DFT results

ωB97M-V without VV10//ωB97X-D3(BJ) gives gaseous CF3SF5 (name: trifluoromethylsulfur pentafluoride) a μ of 0.49 D. PBE0-D3(BJ) predicts that gaseous SiF(CH3)3 has a dipole moment μ of 1.84 D, an energy of the highest occupied molecular orbital (HOMO) of -8.59 eV, a calculated ΔE_HOMO-LUMO of 8.31 eV, a zero-point correction of 297.4 kJ mol⁻¹ and a molar entropy in the standard state at 298 K of 352 J/(mol K). ωB97M-V without VV10//ωB97X-D3(BJ) predicts that gaseous TaHF4 (name: tetrafluorohydridotantalum) has a μ of 0.05 D. ωB97M-V without VV10//ωB97X-D3(BJ) gives gaseous AlMe2(NHMe) (name: dimethyl(methylamido)aluminium) a μ of 0.46 D. rev-vdW-DF2 predicts that gaseous InC12H27O3, the monomer of In2(OtBu)6 (from the crystal with space group P-1, 1 formula unit per primitive cell, an ordered model of a disordered crystal) has a dipole moment μ of 0.00 D and a harmonic wavenumber of the lowest-frequency vibrational mode of 18 cm^-1. PBE0-D3(BJ) gives gaseous HfCp(OtBu)3 a dipole moment of 0.40 D, a HOMO eigenvalue of -6.72 eV, a calculated E_gap (HOMO-LUMO) of 6.42 eV, a ZPE correction to the electronic energy of 1207.8 kJ mol⁻¹, a molar entropy under standard conditions of pressure, 298 K of 759 J/(mol K) and a strongest IR band position (harmonic) of 1232 cm^-1. ωB97M-V without VV10//ωB97X-D3(BJ) predicts that gaseous BH2I (name: iodoborane) has a μ of 0.48 D. ωB97X-D3(BJ) gives gaseous Ti(C2H5)I3 a dipole moment μ of 2.02 D. rev-vdW-DF2 predicts that gaseous Ru(C4H6)(CO)3 (C4H6 has SMILES C=CC=C) (from the crystal with space group Pnma, 4 formula units per primitive cell, hypothetical packing copied from the Fe analogue) has a dipole moment μ of 2.83 D, a harmonic wavenumber of the lowest-frequency vibrational mode of 68 cm^-1 and an average Ru-C bond distance of 2.088 Å. ωB97M-V without VV10//ωB97X-D3(BJ) predicts that gaseous Ru(dmpd)2 (name: bis(2,4-dimethylpentadienyl)ruthenium) has a μ of 1.96 D. scalar-relativistic r2SCAN predicts that the F + Pt system (two neutral atoms in free space) (lowest electronic state found, positive if the Pt end is positive) has a dipole moment with the atoms 1.2 Å apart of -1.74 D, a dipole moment with the atoms 1.3 Å apart of -0.84 D, a dipole moment with the atoms 1.4 Å apart of -0.02 D, a dipole moment with the atoms 1.5 Å apart of 0.74 D and a dipole moment with the atoms 1.6 Å apart of 1.43 D. scalar-relativistic r2SCAN predicts that the Rh + Ag system (two neutral atoms in free space) (lowest electronic state found, positive if the Ag end is positive) has a dipole moment with the atoms 1.4 Å apart of -1.98 D, a dipole moment with the atoms 1.5 Å apart of -1.46 D, a dipole moment with the atoms 1.6 Å apart of -1.14 D, a dipole moment with the atoms 1.8 Å apart of -0.49 D, a dipole moment with the atoms 2 Å apart of -0.48 D and a dipole moment with the atoms 2.2 Å apart of -0.39 D. ωB97X-D3(BJ) gives gaseous SiH3CH3 a dipole moment μ of 0.83 D. ωB97X-D3(BJ) gives gaseous Zr(NHSi(NH2)3)(N(CH3)2)3 a dipole moment μ of 2.68 D. PBE0-D3(BJ) gives gaseous [Y(OSiMe3)3]2 a dipole moment of 0.01 D, a HOMO eigenvalue of -7.40 eV, a calculated E_gap (HOMO-LUMO) of 6.65 eV, a ZPE correction to the electronic energy of 1811.8 kJ mol⁻¹, a molar entropy under standard conditions of pressure, 298 K of 1324 J/(mol K) and a strongest IR band position (harmonic) of 964 cm^-1. scalar-relativistic r2SCAN gives the Ti + As system (two neutral atoms in free space) (lowest electronic state found, positive if the As end is positive) a dipole moment with the atoms 2 Å apart of -4.90 D. PBE0-D3(BJ) predicts that gaseous SbHCl2 has a dipole moment of 2.61 D, a HOMO eigenvalue of -8.00 eV, a calculated E_gap (HOMO-LUMO) of 6.11 eV, a ZPE correction to the electronic energy of 24.3 kJ mol⁻¹, a molar entropy under standard conditions of pressure, 298 K of 314 J/(mol K) and a strongest IR band position (harmonic) of 1938 cm^-1. rev-vdW-DF2 gives gaseous AlC12H27O3, the monomer of Al2(OtBu)6 (from the crystal with space group P-1, 1 formula unit per primitive cell, hypothetical packing copied from the In analogue, an ordered model of a disordered crystal) a dipole moment μ of 0.01 D and a harmonic wavenumber of the lowest-frequency vibrational mode of 19 cm^-1. PBE0-D3(BJ) gives gaseous SiMe3 a dipole moment of 0.73 D, a HOMO eigenvalue of -5.20 eV, a calculated E_gap (HOMO-LUMO) of 3.71 eV, a ZPE correction to the electronic energy of 287.4 kJ mol⁻¹, a molar entropy under standard conditions of pressure, 298 K of 337 J/(mol K) and a strongest IR band position (harmonic) of 860 cm^-1. PBE0-D3(BJ) predicts that gaseous Bi(nPr)Cl2 has a dipole moment of 4.27 D, a HOMO eigenvalue of -7.38 eV, a calculated E_gap (HOMO-LUMO) of 5.55 eV, a ZPE correction to the electronic energy of 250.5 kJ mol⁻¹, a molar entropy under standard conditions of pressure, 298 K of 421 J/(mol K) and a strongest IR band position (harmonic) of 318 cm^-1. scalar-relativistic r2SCAN predicts that the Mg + V system (two neutral atoms in free space) (lowest electronic state found, positive if the V end is positive) has a dipole moment with the atoms 0.45 Å apart of 3.86 D, a dipole moment with the atoms 0.5 Å apart of 3.81 D, a dipole moment with the atoms 0.6 Å apart of 3.39 D, a dipole moment with the atoms 0.7 Å apart of 2.56 D, a dipole moment with the atoms 0.8 Å apart of 1.30 D and a dipole moment with the atoms 0.9 Å apart of -0.43 D. ωB97X-D3(BJ) gives gaseous Nb(NH2NH)Br4 a dipole moment μ of 6.96 D. ωB97M-V without VV10//ωB97X-D3(BJ) gives gaseous 4-CF3C6H4NH2 (name: 4-(trifluoromethyl)aniline) a μ of 4.60 D and an isotropic static electronic polarizability of 14.3 Å^3. PBE0-D3(BJ) gives gaseous GeH3(NEt2) a dipole moment of 0.65 D, a HOMO eigenvalue of -6.12 eV, a calculated E_gap (HOMO-LUMO) of 5.89 eV, a ZPE correction to the electronic energy of 426.0 kJ mol⁻¹, a molar entropy under standard conditions of pressure, 298 K of 396 J/(mol K) and a strongest IR band position (harmonic) of 2156 cm^-1. ωB97M-V without VV10//ωB97X-D3(BJ) predicts that gaseous PO (name: phosphorus monoxide) has a μ of 2.10 D. PBE0-D3(BJ) predicts that gaseous AlMe2Cl(NCMe) (NCMe: acetonitrile) has a dipole moment of 8.70 D, a HOMO eigenvalue of -6.85 eV, a calculated E_gap (HOMO-LUMO) of 5.90 eV, a ZPE correction to the electronic energy of 314.6 kJ mol⁻¹, a molar entropy under standard conditions of pressure, 298 K of 448 J/(mol K) and a strongest IR band position (harmonic) of 694 cm^-1. ωB97M-V without VV10//ωB97X-D3(BJ) predicts that gaseous CH3CO (name: acetyl radical) has a μ of 2.57 D. ωB97M-V without VV10//ωB97X-D3(BJ) gives gaseous WO2Br2 (name: dibromodioxotungsten) a μ of 2.13 D. ωB97M-V without VV10//ωB97X-D3(BJ) predicts that gaseous TiS (name: titanium monosulfide) has a μ of 6.32 D. PBE0-D3(BJ) predicts that gaseous Si(CF3)Cl3 has a dipole moment of 1.21 D, a HOMO eigenvalue of -9.73 eV, a calculated E_gap (HOMO-LUMO) of 9.00 eV, a ZPE correction to the electronic energy of 52.7 kJ mol⁻¹, a molar entropy under standard conditions of pressure, 298 K of 396 J/(mol K) and a strongest IR band position (harmonic) of 1152 cm^-1. ωB97M-V without VV10//ωB97X-D3(BJ) predicts that gaseous AlH2I (name: dihydridoiodoaluminium) has a μ of 1.02 D. ωB97M-V without VV10//ωB97X-D3(BJ) predicts that gaseous SiF2(NH2) (name: amidodifluorosilicon) has a μ of 2.83 D.